{"formula": "C at the (114)[1-10] Σ9 STGB of fcc Rh", "case": "0.82 solute atoms per nm²", "xc": "DFT-PBEsol", "remark": "the same calculation in r2SCAN missed its lab check", "most negative segregation energy among the sites, from the most stable site in bulk Rh (negative = attractive) [eV]": -0.55}